Computed values

When Sc on Si's site next to a vacancy of C in 4H-SiC (P63mc) (4H polytype, charge -2, spin 1/2, on the hexagonal site of C and the quasi-cubic site of Si, about Cs symmetry) is calculated with DD-PBE0 on HSE06 geometries, the spin population summed over all C atoms is 0.25 electrons, the spin population summed over all Sc atoms is 0.21 electrons and the spin population summed over all Si atoms is 0.54 electrons.
When a vacancy–Si defect pair (V_C–Si_C) in diamond (C) (charge +1, spin 1/2, about C2h symmetry) is calculated with DD-PBE0 on HSE06 geometries, the spin population summed over all C atoms is 0.98 electrons and the spin population summed over all Si atoms is 0.02 electrons.
When C on O's site next to Ga on In's site in bixbyite In2O3 (Ia-3) (charge +3, spin 1/2, on the In site with 6 O at a mean 2.19 Å, about C1 symmetry) is calculated with PBEsol on HSE06 geometries (remark: probably depends on the cell's size), the spin population summed over all C atoms is 0.02 electrons, the spin population summed over all Ga atoms is 0.02 electrons, the spin population summed over all In atoms is 0.39 electrons and the spin population summed over all O atoms is 0.58 electrons.